DFT results

compound & case & theory & remark & result \\
\hline
insertion channel of the gas-phase SiH$_2$ + SiBr$_4$ reaction leading to SiH$_2$BrSiBr$_3$ & - & ωB97M-V//ωB97X-D3(BJ) & this method missed its lab check on activation energies & ΔH‡ (298 K, singlet path, vs. separated reactants) -14.0 kJ/mol \\
gas-phase ligand exchange SiHCl3 + Al(N(CH3)2)3 → SiHCl2N(CH3)2 + Al(N(CH3)2)2Cl & - & PBE0-D3(BJ)//ωB97X-D3(BJ) & not checked against measurements & ΔH‡ (298 K, singlet path, vs. separated reactants) -18.3 kJ/mol \\
gas-phase reaction Hf(MeCp)2(CH3)2 + Si(OH)2(OSiH3)2 → Hf(OSi(OH)(OSiH3)2)(MeCp)(CH3)2 + MeCpH & second reactant: a molecular model of a geminal silanol; surface modeled: silica; MeCpH: 1-methylcyclopentadiene & r2SCAN-D4//ωB97X-D3(BJ) & not checked against measurements; part of the path wasn't followed, so the barrier may be higher & ΔH‡ (298 K, singlet path, vs. separated reactants) 31.3 kJ/mol \\
gas-phase reaction SeHPh → Se + C6H6 & - & ωB97M(2)//PBE0-D3(BJ) & not checked against measurements; the program warned about an electronic state; the products need a change of spin & single-step barrier height in enthalpy at 298 K 193.6 kJ/mol \\
the gas-phase reaction SbH2(OEt) → SbH2(OH) + C2H4 & - & r2SCAN-D4//PBE0-D3(BJ) & not checked against measurements & single-step barrier height in enthalpy at 298 K 235.5 kJ/mol \\
gas-phase conversion of RhF$_6$ to Rh(NH$_2$NH)F$_5$ via protonolysis by N$_2$H$_4$ with release of HF & - & r2SCAN-D4//ωB97X-D3(BJ) & the same calculation in ωB97M-V missed its lab check on activation energies & ΔH‡(298 K) from separated reactants on the quartet surface -120.7 kJ/mol \\
gas-phase reaction Zn(OiPr)2 → Zn(OH)(OiPr) + propene & - & CCSD(T)//PBE0-D3(BJ) & not checked against measurements & single-step barrier height in enthalpy at 298 K 256.4 kJ/mol \\
the gas-phase abstraction HfI4 + SiH3 → HfI3 + SiH3I & - & PBE0-D3(BJ)//ωB97X-D3(BJ) & the same calculation in ωB97M-V missed its lab check on activation energies; the saddle lies below the separated products; a lower saddle may exist; strong spin-orbit coupling is left out & Δ‡H at 298 K (doublet PES, referenced to separated reactants) 26.4 kJ/mol \\
gas-phase reaction CrCp2 + NH3 → CrCp(NH2) + CpH & - & CCSD(T)//PBE0-D3(BJ) & not checked against measurements; a ground state's spin is unsure; the program warned about an electronic state; the products need a change of spin; the barrier from the reactants' complex may be much higher & one-step barrier height in enthalpy at 298 K with respect to the free reactants 119.4 kJ/mol \\
gas-phase reaction CoCp2 + Si(NH2)4 → Co(NHSi(NH2)3)Cp + CpH & second reactant: a molecular model of an amino group; surface modeled: silicon nitride & r2SCAN-D4//ωB97X-D3(BJ) & not checked against measurements; the saddle lies below the separated products; another of the model's groups binds in the highest saddle, which may lie too low & ΔH‡(298 K) from separated reactants on the quartet surface 115.3 kJ/mol \\
bimolecular gas-phase abstraction step H + Ga(C$_2$H$_5$)$_3$ → Ga(C$_2$H$_4$)(C$_2$H$_5$)$_2$ + H$_2$ & - & ωB97M-V//ωB97X-D3(BJ) & this method missed its lab check on activation energies & Δ‡H at 298 K (doublet PES, referenced to separated reactants) 18.6 kJ/mol \\
Ti(N(CH$_3$)$_2$)4 + Si$_2$H$_6$ → Ti(N(CH$_3$)$_2$)3(SiH$_3$) + SiH$_3$N(CH$_3$)$_2$ (silylation, gas phase) & - & ωB97M-V//ωB97X-D3(BJ) & not checked against measurements; part of the path wasn't followed, so the barrier may be higher & ΔH‡ (298 K, singlet path, vs. separated reactants) 77.0 kJ/mol \\
gas-phase reaction TeHEt → TeH2 + C2H4 & - & r2SCAN-D4//PBE0-D3(BJ) & not checked against measurements & single-step barrier height in enthalpy at 298 K 187.0 kJ/mol \\
gas-phase reaction MoCp(allyl)(CO)2 + NH3 → MoCp(NH2)(CO)2 + propene & - & PBE0-D3(BJ) & not checked against measurements; the barrier from the reactants' complex may be much higher & one-step barrier height in enthalpy at 298 K with respect to the free reactants 111.4 kJ/mol; single-step activation entropy from isolated reactants at T = 298 K, p = 1 bar -146 J/(mol K) \\
gas-phase silylation SiH2Cl2 + SiH2Cl2 → SiH2ClSiHCl2 + HCl & - & ωB97M-V//ωB97X-D3(BJ) & not checked against measurements & ΔH‡ (298 K, singlet path, vs. separated reactants) 249.7 kJ/mol \\
gas-phase conversion of B(CH$_3$)$_3$ to BCl(CH$_3$)$_2$ via protonolysis by HCl with release of CH$_4$ & - & r2SCAN-D4//ωB97X-D3(BJ) & the same calculation in ωB97M-V missed its lab check on activation energies & ΔH‡ (298 K, singlet path, vs. separated reactants) 54.4 kJ/mol \\